Calculated properties

Crystal & Space group & Functional & Remark & Mixing enthalpy with respect to C2/m GaS and C2/m AlS [meV atom⁻¹] \\
\hline
Al5GaS6 & Cm, No. 8 & r²SCAN & doubtful: it includes the strain energy of another functional's geometry & -3.485 \\